PBE predicts that BeHgZn2Te4 (I-42m) (remark: doubtful: it includes the strain energy of another functional's geometry) has an E_rel (reference: Pmm2 ordering, 29% unlike pairs) of 0.426 meV per atom.